{"compound": "orthorhombic In₃AlMo₂Sc", "space_group": "Fmm2, orthorhombic", "method": "r2SCAN meta-GGA", "cell volume per atom [Å3/atom]": 19.1}
{"compound": "(110)-oriented orthorhombic Ni₂YLaGe₄ surface", "space_group": "Amm2, orthorhombic", "system": "slab thickness = 7.4 Å", "method": "HSE06 hybrid DFT", "calculated energy gap [eV]": 0.00}
{"compound": "(110)-oriented tetragonal NbTa₂ZrN₄ surface", "space_group": "P4mm, tetragonal", "system": "slab thickness = 8.8 Å", "method": "r2SCAN meta-GGA", "E_vac − EF [eV]": 2.60}
{"compound": "RbMgCrF6", "space_group": "P312", "system": "(11-20) surface, 7.8 Å film", "method": "HSE06 hybrid DFT", "electron affinity [eV]": 3.68}
{"compound": "monoclinic HgAg₂SiS₃Te", "space_group": "Cm, monoclinic", "method": "PET-MAD-S 1.6 (machine-learned potential)", "cell volume per atom [Å3/atom]": 24.2}
{"compound": "monoclinic Ni₆Pt₄CoFe₃", "space_group": "Pm, monoclinic", "method": "DFT (PBEsol)", "cell volume per atom [Å3/atom]": 12.3}
{"compound": "YPtAu2", "space_group": "I-4m2", "system": "neutral Pt interstitial, 36-atom cell, from the pure elements", "method": "HSE06 hybrid DFT", "remark": "doubtful: it includes the strain energy of another functional's geometry", "defect formation energy [eV]": 2.05}
{"compound": "cubic Ni₃NbSe₄", "space_group": "P4̄3m, cubic", "system": "copper substituting for nickel, 1 out of 12", "method": "DFT (PBEsol)", "ΔE_sub [eV]": 0.03}
{"compound": "tetragonal VNa₂KO₄", "space_group": "I4̄2m, tetragonal", "system": "barium substituting for sodium, 1 out of 8", "method": "HSE06 hybrid DFT", "remark": "doubtful: it includes the strain energy of another functional's geometry", "ΔE_sub [eV]": 0.35}
{"compound": "tetragonal ZnCu₂Br₄", "space_group": "P4̄2m, tetragonal", "method": "r2SCAN meta-GGA", "formation energy from the elements [eV per atom]": -0.75}
{"compound": "tetragonal Rh₉HfSc₂", "space_group": "P4/mmm, tetragonal", "system": "zirconium substituting for scandium, 1 out of 8", "method": "r2SCAN meta-GGA", "cell parameter a [Å]": 3.909, "cell parameter along the c axis [Å]": 11.71, "mean dopant–neighbour distance over the 12 closest atoms [Å]": 2.772, "ΔV_atom/V_atom [%]": 0.219}
{"compound": "AgGaS2", "space_group": "Pna21", "system": "(010) surface, 11.9 Å film", "method": "GAM", "remark": "doubtful: it includes the strain energy of another functional's geometry", "surface energy [J/m²]": 0.33}